crystal  symmetry  functional  result
MoTaW2  P4/mmm  EAM (force field)  lowest zone-center optical phonon frequency (negative if imaginary) 125.3 cm^-1
ordered LiTa0.5Nb0.5O3  R3  DFT-PBEsol  lowest zone-center optical phonon frequency (negative if imaginary) 144.3 cm^-1; ε∞ (isotropic average) 5.379; long-wavelength index of refraction (isotropic average) 2.319; optical anisotropy Δn (ne − no) 0.004